BaGe2P2 (space group R-3m) was studied in BEEF-vdW (remark: doubtful: it includes the strain energy of another functional's geometry), where its E_f equals -0.4 eV per atom.

Ti₂Ru (space group P-3m1) was studied in DFT-HSE06, where its E_f equals -0.6 eV per atom.

Within PET-OMAD-S (machine-learned potential), K3BrI2 (space group Imm2) is found to have an E_f of -1.6 eV per atom.

Within r²SCAN+rVV10, ZrHfSe₂Te₂ (space group P2/m) is found to have an E_f of -1.3 eV per atom.

Within DFT (LDA), VMo₂ (space group P2₁/m) (remark: doubtful: it includes the strain energy of another functional's geometry) is found to have an E_f of -0.1 eV per atom.

Ti5Nb (space group Amm2) was studied in vdW-DF2 (remark: doubtful: it includes the strain energy of another functional's geometry), where its E_f equals 0.1 eV per atom.

Within DFT-PBEsol, Mn2Pd5Co (space group P3m1) is found to have an E_f of 0.1 eV per atom.

TlBiTe (space group Pnma) was studied in DFT-PBEsol, where its E_f equals -0.1 eV per atom.

RhPtAg₂Al₄ (space group P4mm) was studied in vdW-DF-cx (remark: doubtful: it includes the strain energy of another functional's geometry), where its E_f equals -0.5 eV per atom.

Within SOGGA, Hf3Zr2In3 (space group Immm) (remark: doubtful: it includes the strain energy of another functional's geometry) is found to have an E_f of -0.2 eV per atom.

Ga₁₃C₂ (space group R-3m) was studied in DFT-HSE06, where its E_f equals 0.2 eV per atom.

Tl2VCl5Br (space group I4mm) was studied in DFT-PBEsol, where its E_f equals -1.1 eV per atom.

Within DFT-HSE06, MnFe3Co2Pt4 (space group Pmm2) (remark: doubtful: it includes the strain energy of another functional's geometry) is found to have an E_f of -0.4 eV per atom.

ZrTaCoNi₃ (space group Cm) (Cm chemical order, 33% hetero-pairs) was studied in SevenNet-0 (machine-learned potential), where its E_f equals -0.3 eV per atom.

La₂YIn₃Se₆ (space group C2/m) was studied in DFT (LDA) (remark: doubtful: it includes the strain energy of another functional's geometry), where its E_f equals -1.3 eV per atom.

Ca₂HfO₄ (space group I4/mmm) was studied in RPA@r²SCAN, where its E_f equals -3.4 eV per atom.